Within DFT (r2SCAN), an O atom (bonded to 1 In and 2 Ga; 2.78 Å from the defect) at an O vacancy holding two H (charge 0; as two H on metals; the missing O was bonded to 3 In and 1 Zn; nearest metals Zn at 1.9 Å, In at 2.2 Å, In at 2.2 Å, In at 2.3 Å and Zn at 3.0 Å) in amorphous InGaZnO4 (remark: not checked against measurements; a learned potential made the glass; with the core hole its sign may differ) is found to have an O 1s binding energy shift in the initial-state approximation, relative to the O mean in the pristine film of -0.01 eV and an initial-state chemical shift of the O 1s XPS binding energy from the same atom's defect-free value of 0.26 eV.
Within DFT (r2SCAN), an O atom (neighbours Ga at 1.84 Å (which has 5 O), Ga at 1.85 Å (4 O), Zn at 2.16 Å (5 O), Zn at 2.44 Å (5 O)) in amorphous In-Ga-Zn oxide (In:Ga:Zn = 1:2:1) (defect-free, quenched sample 1) (remark: not checked against measurements; a learned potential made the glass) is found to have an O 1s binding energy shift in the initial-state approximation, relative to the O mean in the pristine film of -0.14 eV.
Within DFT (r2SCAN), an O atom (neighbours Zn at 1.91 Å (which has 4 O), Zn at 1.91 Å (4 O), Zn at 1.96 Å (4 O), Zn at 2.30 Å (5 O); 2.58 Å from the defect) at an O vacancy (charge +2; the missing O was bonded to 1 In and 2 Zn; nearest metals Zn at 2.2 Å, Zn at 2.3 Å, In at 2.4 Å, Zn at 3.1 Å and In at 3.1 Å) in amorphous oxide with a metal composition of In:Ga:Zn = 2:1:3 (remark: not checked against measurements; a learned potential made the glass; without the cell's charged background, about 0.2 eV higher per unit of positive charge; with the core hole its sign may differ) is found to have an O 1s binding energy shift in the initial-state approximation, relative to the O mean in the pristine film of -0.16 eV and an initial-state chemical shift of the O 1s XPS binding energy from the same atom's defect-free value of 0.85 eV.
Within DFT (r2SCAN), an O atom (bonded to 3 In and 1 Ga; to 2 In and 2 Ga without the defect; 2.51 Å from the defect) at interstitial H (charge -1; as H on metal; nearest metals Ga at 1.7 Å, Ga at 2.2 Å, In at 2.3 Å, In at 2.9 Å and Ga at 3.1 Å) in a-In-Ga-O (cation ratio In:Ga = 1:1) (remark: not checked against measurements; a learned potential made the glass; usually not the lowest form at this charge; includes a lasting rearrangement of the glass; without the cell's charged background, about 0.2 eV higher per unit of positive charge; with the core hole its sign may differ) is found to have an O 1s binding energy shift in the initial-state approximation, relative to the O mean in the pristine film of -0.27 eV and an initial-state chemical shift of the O 1s XPS binding energy from the same atom's defect-free value of -0.40 eV.